Calculated properties

Q: What does r²SCAN+rVV10 give for triclinic C8H16CuN8Pt (P-1)?
A: The formation energy is -0.10 eV per atom.

Task: estimate the r2SCAN result for La3Nb2P2N4 (I4/mmm).
Answer: resistivity times mean free path along worst axis 277 ×10⁻¹⁶ Ω m²